Simulation summary

Crystal; System; Theory; Remark; Distance from the W atom to its nearest neighbour, Se (charge -1) [Å]; Displacement of the W atom from the lattice site (charge -1) [Å]; Distance from the W atom to its nearest neighbour, Se (charge -2) [Å]; Displacement of the W atom from the lattice site (charge -2) [Å]
orthorhombic Sb2Se3; tungsten at the antimony position (W_Sb), on the 4c site with 5 Se neighbours at a mean 2.84 Å; r²SCAN+rVV10; this charge state isn't settled; 2.56; 0.40; 2.54; 0.27